Sn2AlIn (P4/mmm)
functional: DFT (LDA)
ΔHf: 0.1 eV/atom